When tetragonal Ga3 La1 Ni1 in I4̄m2, No. 119 is calculated with DFT-LDA, the density of states within about 0.2 eV of the Fermi level is 0.476 states/eV per atom.
We ran r2SCAN+SOC on orthorhombic Au1 Pd1 Si2 Sr1 in F222, No. 22 and found that its volume is 19.0 Å³ per atom.
We ran HSE06 hybrid DFT on hexagonal B2 Lu1 Rh3 in P6/mmm, No. 191 and found that its density of states within about 0.2 eV of the Fermi level is 0.353 states/eV per atom.
We ran PET-OMat-S (machine-learned potential) on Cd3Y6Al2In in Immm (remark: without LO-TO splitting) and found that its top optical phonon is 222 cm⁻¹.
When full-Heusler ZrRu₂Sn ((001) biaxial strain, ε∥ = +1%, ε⊥ = 0) is calculated with HSE06 hybrid DFT (remark: doubtful), the theoretical smallest direct gap is 0.457 eV.
We ran PET-OMAD-S (machine-learned potential) on tetragonal C1 N3 Ta3 Ti1 in P4mm, No. 99 and found that its bulk modulus is 292 GPa.
We ran r2SCAN meta-GGA on trigonal Cs6 O1 Te2 in P3̄m1, No. 164 and found that its volume is 43.0 Å³ per atom.
When tetragonal C2 N2 Ti1 V3 in I4/mmm, No. 139 is calculated with HSE12s, the theoretical band gap is 0.00 eV.